{"compound": "antiferroelectric ZrPbO₃", "system": "interstitial Na atom", "method": "DFT (r2SCAN)", "d_min(Na–O), q = +1 [Å]": 2.16}
{"compound": "aqueous cleavage of the Si-Si bond of SiH(OSiH3)(SiH3)-SiH3 (a cluster model of silicon's native oxide) by HF2⁻ with NH4⁺", "system": "3 further explicit waters, etchant at 1 mol/L, its parts already together, associative path", "method": "PBE0-D3(BJ)/SMD//B3LYP-D4", "remark": "this method missed its lab check", "relative Gibbs energy of the pre-reactive complex (25 °C, separated reactants as zero) [kJ mol⁻¹]": 34.1, "ΔG(separated reactants → TS1) for Si-F formation with 2 H transfers at 25 °C [kJ mol⁻¹]": 48.5, "Gibbs free energy of the first intermediate (adduct) relative to the separated reactants at 25 °C [kJ mol⁻¹]": 43.6, "G(TS2) − G(separated reactants) for the Si–Si bond-breaking step at 25 °C [kJ mol⁻¹]": 86.5, "Gibbs free energy of the second intermediate (bond cleaved, new group on the central atom) relative to the separated reactants at 25 °C [kJ mol⁻¹]": 79.4, "Gibbs free energy of the third transition state (Si–F bond formation with 3 H transfers) relative to the separated reactants at 25 °C [kJ mol⁻¹]": 84.2}
{"compound": "amorphous oxide of In and Ga in the atomic ratio 3:1", "system": "In atom (neighbours O at 2.05, 2.08, 2.12, 2.17 and 2.18 Å; nearest metal In at 3.25 Å; 2.64 Å from the defect) at an O vacancy (charge +2; the missing O was bonded to 4 In; nearest metals In at 2.5 Å, In at 2.6 Å, In at 2.7 Å, In at 2.8 Å and Ga at 2.9 Å)", "method": "DFT (r2SCAN)", "remark": "such values missed their lab check, which had only other elements; a learned potential made the glass; the sign means little, as η is near 1", "¹¹⁵In nuclear quadrupole coupling constant (C_Q) [MHz]": 158, "quadrupole asymmetry parameter η": 0.97}
{"compound": "alpha-quartz SiO₂", "system": "substitutional C impurity at the O site next to an interstitial K atom, in its lowest form at each charge", "method": "DFT (r2SCAN)", "remark": "the supercell may bias an open shell's anisotropy; depends on the cell's size; not checked against measurements", "P_min (q = +1, EF at VBM), lowest principal value of the elastic dipole tensor Pij (P > 0 for expansion) [eV]": 5.4, "intermediate principal value of the elastic dipole tensor (positive = expansive) for charge state +1, Fermi level at the VBM [eV]": 8.9, "elastic dipole tensor, max. principal value (q = +1, EF at VBM, > 0 for expansion) [eV]": 14.4}
{"compound": "2H-MoTe₂", "space_group": "P6₃/mmc", "system": "substitutional Mg impurity at the Mo site", "method": "r2SCAN+rVV10 with HSE06 band edges", "(1-/0) charge transition level above the VBM [eV]": 0.37, "(1-/0) charge transition level below the CBM [eV]": 0.82, "(2-/1-) charge transition level above the VBM [eV]": 0.85, "(2-/1-) charge transition level below the CBM [eV]": 0.34}
{"compound": "Ni₂Si", "space_group": "Pnma", "system": "vacancy-mediated migration of Mg, on Ni's site, paired with a vacancy of Ni, axes b < a < c", "method": "PBEsol on r2SCAN geometries", "remark": "the same calculation in r2SCAN missed its lab check", "activation energy for diffusion with a frozen-in vacancy concentration [eV]": 1.26}
{"compound": "TaSi₂", "space_group": "P6₂22", "system": "substitutional In impurity at the Si site", "method": "RPBE on r2SCAN geometries", "remark": "not checked against measurements", "heat of solution of indium (references: bulk In and bulk Si) [eV]": 2.01}
{"compound": "clean MgO(100)", "system": "ligand transfer O* + Hacnac → O-H* + acnac* (acnac = 4-iminopent-2-en-2-olate), which hands acnac to a top Mg atom (originally bonded to 5 O), 1.41 nm² cell", "method": "HSE06-D3(BJ)//r2SCAN+rVV10", "remark": "not checked against measurements; the ligand ends on another atom", "forward activation barrier starting from the adsorbed reactant [eV]": 0.35, "transition-state energy vs. reactants at infinite separation [eV]": -0.94, "barrier height for the reverse reaction [eV]": 0.13, "overall energy barrier (largest energy rise from any state to any later state) [eV]": 0.35}